Computed values

[HSE06] K2S2O5 (P2_1/m, No. 11), (010)-oriented surface, 9.2 Å thick film: E_vac − E_VBM = 6.44 eV
[PBEsol] ZrMo4, (100)-oriented slab, ~7 Å thick ({210} of the parent cubic lattice), outermost Mo replaced by W: electronic DOS in a window of about ±0.2 eV centered on the Fermi energy = 0.889 states/eV per atom
[optB88-vdW] PtTe (P4_2/mmc, No. 131), (101)-oriented surface, 10.2 Å thick film (remark: doubtful): electronic DOS in a window of about ±0.2 eV centered on the Fermi energy = 0.163 states/eV per atom
[TASK] La2FeAlO6 (I4/m), Ru substituting for Fe, 1 in 4 (remark: not the ground state): total magnetization of the cell = 16 Bohr magnetons, maximum local spin moment = 4.204 Bohr magnetons
[HSE12s] Sc3Ni4P4 (C2/m, No. 12), neutral missing phosphorus atom (9-fold site), supercell size: 33 atoms: electronic DOS in a window of about ±0.4 eV centered on the Fermi energy = 0.295 states/eV per atom
[SG4] AlIn3O4 (Amm2): me* = 0.19 m₀
[PBEsol] Nb7Mo (I4/mmm, No. 139), (100)-oriented surface, 4.6 Å thick film: electronic DOS in a window of about ±0.2 eV centered on the Fermi energy = 1.335 states/eV per atom
[HSE06] TaMoW2B2 (Cmmm, No. 65): electronic DOS in a window of about ±0.4 eV centered on the Fermi energy = 0.321 states/eV per atom
[PBEsol] HfTaC2 (P4/nmm), (110) surface, 11.3 Å film: E_vac − EF = 3.58 eV
[PBEsol] Hf2NiAsP (P6_3/mmc, No. 194), (10-10)-oriented surface, 6.5 Å thick film: E_vac − EF = 3.98 eV
[WC] LaPt (Fm-3m, No. 225), (110)-oriented surface, 16.8 Å thick film: calculated energy band gap = 0.00 eV [observed: bulk LaPt (Cmcm): band gap 0 eV (a metal, no gap)]
[r2SCAN+SOC] YZr5Zn6 (Immm, No. 71), neutral missing zirconium atom (site 1 of 3), 24-atom supercell, elemental reference states (remark: doubtful: it includes the strain energy of another functional's geometry): defect formation enthalpy ΔHf = 2.07 eV